Simulation summary

With DFT-r2SCAN, we obtain for an O atom (bonded to 1 In, 1 Ga and 1 Zn; 3.72 Å from the defect) at an O vacancy holding one H (charge +1; as H on metal; the missing O was bonded to 2 In and 1 Zn; nearest metals In at 1.9 Å, In at 2.0 Å, In at 3.2 Å, Zn at 3.4 Å and In at 3.4 Å) in low-density non-crystalline InGaZnO₄ (mass density 5.53 g/cm³) (remark: not checked against measurements; a learned potential made the glass; includes a lasting rearrangement of the glass; without the cell's charged background, about 0.2 eV higher per unit of positive charge; with the core hole its sign may differ) an initial-state O 1s binding energy relative to the average for oxygen in the defect-free film of -0.24 eV and an initial-state O 1s core-level binding energy shift relative to the same atom in the defect-free structure of -0.06 eV.